Calculated properties

crystal & space group & system & method & remark & result \\
\hline
a Si dangling bond (backed by three N) near the interface of Si3N4 on the polar faces of Al0.25Ga0.75N & - & 1.0 Å into the amorphous Si3N4 from interface 2, the N face, (000-1), of Al0.25Ga0.75N against Si3N4, total charge 0, reaction: Si• + H2 → Si-H + H & RPBE & one path at one site in one model; not checked against measurements & activation energy of the forward reaction 0.64 eV \\
COS/a-SiO$_{2}$ with 4.1 surface OH groups per nm² & - & not dissociated, surface concentration 0.69E14 cm-2 & ωB97M-V//r2SCAN+rVV10 & the same calculation in r2SCAN+rVV10 missed its lab check; one small patch, and a learned potential made the glass; the surface is metastable, as it has a lower form & adsorption energy E$_{ads}$ (negative = exothermic) -0.47 eV \\
oxygen vacancy (V_O) close to the interface between amorphous Al$_{2}$O$_{3}$ and amorphous In$_{3}$GaZn$_{2}$O$_{8}$ & - & site in the amorphous In$_{3}$GaZn$_{2}$O$_{8}$ film, 0.1 Å off interface 1, bonds to 1 aluminum, 1 gallium and 1 indium & r2SCAN & one site in one model; one charge is only metastable; the glass itself may hold the carrier; the same calculation in HSE06 missed its lab check & +1/0 trap level above the valence band edge of amorphous In$_{3}$GaZn$_{2}$O$_{8}$ 1.62 eV \\
amorphous In2O3 & - & reaction In-O + H2O → In-OH + H-O of one molecule with one In-O bond, at one 2.02 Å bond picked for a low transition state, with the attacked In bonded to 6 O, and the leaving O to 3 In at angles of 98° and 138° to the bond & PBE0-D3(BJ) on r2SCAN+rVV10 geometries & a learned potential made the glass & calculated Γ-point band gap of the cell before the molecule is introduced 2.84 eV; calculated E$_{g}$(Γ) of the cell in the reactant complex 2.87 eV \\
Hg at the Σ7 (321)[-111] symmetric tilt grain boundary in fcc Al & - & one solute atom per 1.19 nm² & r2SCAN & only its sign was checked against measurements & ΔW$_{sep}$ per solute atom (Rice-Wang), as-cleaved solute site, negative for embrittlement -0.57 eV; solute-induced change in work of separation, without solute migration to a more stable surface site -0.08 J/m2 \\
monoclinic HfO$_{2}$ & P2$_{1}$/c, #14 & nitrogen–nitrogen defect pair ($\mathrm{N_{i}}$–$\mathrm{N_{i}}$), charge -1, spin 1/2, about Ci symmetry, nucleus: Hf with 7 O at 2.09 to 2.35 Å and 2 N at 2.12 to 2.82 Å, 2.12 Å from the atom with the most spin, mean of 2 alike & DD-PBE0 on HSE06 geometries & - & net unpaired spin inside the atomic Voronoi polyhedron 0.070 electrons \\
H$_{2}$ adsorbed on the Mo(110) surface precovered with 12.5 × 10^14 CO/cm² & - & A = 1.12 nm² & rev-vdW-DF2 & a rough estimate, and no saddle & penetration energy of the molecule through the preadsorbed layer vs. gas phase 0.29 eV \\
organosilicate glass (SiCOH) with CH2 as a quarter of its bridges (modelled as Si32C16O48H32) & - & reaction Si-O + HF → Si-F + H-O of one molecule with one Si-O bond, at one 1.63 Å bond picked as typical, with the attacked Si bonded to 4 O, and the leaving O to 2 Si at an angle of 128° to the bond & r2SCAN+rVV10 & this method missed its lab check on reaction energies; the glass is a bond-switching model & product-state energy with the free molecule plus empty glass as the zero of energy (negative = more stable) 0.32 eV \\
clean Ag(100) surface after uptake of 3.0 Br atoms/nm² & - & reaction 1/2 Br2(g) → Br(surface), cell area 1.33 nm² & RPBE//r2SCAN+rVV10 & r2SCAN+rVV10 missed its lab check & mean differential reaction energy over the range from zero to this coverage -1.31 eV; average reaction energy from 0.8 per nm² to this coverage -1.31 eV \\
fluorine interstitial in a-Ga$_{2}$O$_{3}$ & - & site occupied as fluoride at defect charge -1, Ga cations 1.97, 2.26 and 2.32 Å from F, electron chemical potential at the CBM, ½F$_{2}$ reference state & HSE06 & a learned potential made the glass; not checked against measurements; one site in one model & E^f (q = -1) -3.32 eV \\
HfCl4 adsorbed on fluorinated α-Al2O3(0001), with 15.3 bridging F per nm² & - & coverage 0.73 per nm², intact & r2SCAN+rVV10 & - & total Bader charge summed over the adsorbate atoms, net of nuclear charge 0.03 e; adsorption-induced vacuum level shift 0.05 eV \\
cubic diamond (C) & - & substitutional sodium atom, most stable geometry for each charge state & DD-r2SCAN & - & triply degenerate eigenvalue of the elastic dipole tensor (q = 0, > 0 for dilatation of the crystal) 30.4 eV \\
aqueous-phase Si–N bond scission by HF + H$_{3}$O⁺ in the SiCN model cluster Si(CH$_{3}$)(OH)$_{2}$-NHSiH$_{3}$ & - & 3 extra explicit H2O, [preassociated etchant] = 1 M, associative mechanism & ωB97M-V/SMD//B3LYP-D4 & this method missed its lab check; ωB97M-V's Si-N barriers are far below those from measured etch rates & gas-phase electronic contribution to the activation free energy at 25 °C -127.7 kJ mol⁻¹; ΔΔG‡_solv (continuum model, 25 °C) 79.7 kJ mol⁻¹; ZPE part of the Gibbs barrier (25 °C) 13.6 kJ mol⁻¹; thermal enthalpy correction to ΔG‡ (excluding ZPE) at 25 °C 0.0 kJ mol⁻¹; entropic contribution (−TΔS‡) to the Gibbs free energy of activation at 25 °C 55.5 kJ mol⁻¹ \\
low-density a-InGaZnO$_{4}$ (ρ = 5.24 g/cm³) & - & Ga atom (neighbours O at 1.85, 1.86 and 1.87 Å; nearest metal Ga at 2.95 Å; 1.8 Å from the defect) with the most spin in its sphere at an O vacancy (charge +1; the missing O was bonded to 1 Ga and 3 Zn; nearest metals Ga at 1.8 Å, Zn at 2.5 Å, Zn at 2.5 Å, Zn at 2.7 Å and Zn at 3.7 Å) & r2SCAN & a learned potential made the glass; this form is never the stable one in HSE06 & s-orbital spin population in the atom's PAW sphere 0.134 electrons; p spin population ρ$_{p}$ inside the atom's PAW sphere 0.123 electrons; local d spin magnetization in the PAW sphere 0.002 electrons \\
aqueous [Ag(NH2OH)2(H2O)]⁺ & - & T-shaped, singlet, ligand bound by 2 amine N, protonated at O on N ×2; ligand, in any protonation state: hydroxylamine & B3LYP-D4/C-PCM with no outer waters & - & r(O–H) for the most positive H 0.972 Å; ZPE correction 290.5 kJ mol⁻¹; silver coordination number (CN) 3 \\
In-Ga-O in the amorphous phase (In:Ga at. ratio 3:1) & - & O atom (bonded to 3 In and 1 Ga; 1.64 Å from the defect) at an O vacancy (charge +2; the missing O was bonded to 4 In and 1 Ga; nearest metals Ga at 2.2 Å, In at 2.2 Å, In at 2.4 Å, In at 2.5 Å and In at 2.6 Å) & HSE06 on r2SCAN geometries & such values missed their lab check; a learned potential made the glass; includes a lasting rearrangement of the glass & ¹⁷O NMR quadrupolar coupling parameter C_Q 2.53 MHz \\